Si3H8 adsorbed on Cl-precovered (9.1 nm⁻²) Si-terminated NbSi2(10-12), 1.53 nm² cell by optB88-vdW//rev-vdW-DF2 (remark: the same calculation in rev-vdW-DF2 missed its lab check on clean surfaces; the surface itself rearranges; an adsorbed state may be short-lived; it may split as it lands; the layer has a lower arrangement that the search missed; the search may have missed a lower arrangement of the layer; may include a further rebuilding of the surface; it binds differently on the clean surface) => change in adsorption energy from the clean surface (positive if weaker) 0.44 eV
Ir(MeCp)(chd) adsorbed on Ir(211) precovered with 7.7 CO per nm², 1.82 nm² cell, chd: 1,3-cyclohexadiene by RPBE//rev-vdW-DF2 (remark: the same calculation in rev-vdW-DF2 missed its lab check on clean surfaces; an adsorbate's ring lies on the surface, and has nearly left its metal; an adsorbed state may be short-lived) => change in adsorption energy from the clean surface (positive if weaker) 5.47 eV